ωB97M(2)//PBE0-D3(BJ) gives the gas-phase reaction Ta2Cl10 → 2 TaCl5 (remark: not checked against measurements) a ΔH_diss at 298 K of 74.7 kJ/mol.
r2SCAN-D4//PBE0-D3(BJ) gives the gas-phase reaction [V(NMe2)4]2 → 2 V(NMe2)4 (remark: not checked against measurements; a ground state's spin is unsure; the dimer is a loose pair) a dissociation enthalpy ΔH at 298 K of 16.1 kJ/mol.
CCSD(T)//PBE0-D3(BJ) gives the gas-phase reaction [BH2Me]2 → 2 BH2Me (remark: not checked against measurements) a dissociation enthalpy ΔH at 298 K of 132.4 kJ/mol.
ωB97M-V//PBE0-D3(BJ) predicts that the gas-phase reaction [Y(NEt2)3]2 → 2 Y(NEt2)3 (remark: not checked against measurements) has a dissociation enthalpy ΔH at 298 K of 222.0 kJ/mol, a G(products) − G(reactants) at 298 K and 1 bar of 158 kJ/mol, a G(products) − G(reactants) at 500 K and 1 bar of 114 kJ/mol and a G(products) − G(reactants) at 700 K and 1 bar of 71 kJ/mol.
r2SCAN-D4//PBE0-D3(BJ) predicts that the gas-phase reaction [CuCl]2 → 2 CuCl (remark: not checked against measurements) has a dissociation enthalpy ΔH at 298 K of 226.5 kJ/mol.
ωB97M-V//PBE0-D3(BJ) predicts that the gas-phase reaction [Zr(nPr)4]2 → 2 Zr(nPr)4 (remark: not checked against measurements) has a dissociation enthalpy ΔH at 298 K of 73.7 kJ/mol, a G(products) − G(reactants) at 298 K and 1 bar of 0.0 kJ/mol, a G(products) − G(reactants) at 500 K and 1 bar of -49 kJ/mol and a G(products) − G(reactants) at 700 K and 1 bar of -98 kJ/mol.
PBE0-D3(BJ) predicts that the gas-phase reaction [InMe2(NEt2)]2 → 2 InMe2(NEt2) (remark: not checked against measurements) has a dissociation enthalpy ΔH at 298 K of 199.7 kJ/mol and an entropy change of the reaction at 298 K and 1 bar of 235 J/(mol K).
ωB97M-V//PBE0-D3(BJ) gives the gas-phase reaction [GaEtCl2]2 → 2 GaEtCl2 a dissociation enthalpy ΔH at 298 K of 107.4 kJ/mol, a G(products) − G(reactants) at 298 K and 1 bar of 48 kJ/mol, a G(products) − G(reactants) at 500 K and 1 bar of 6 kJ/mol and a G(products) − G(reactants) at 700 K and 1 bar of -36 kJ/mol.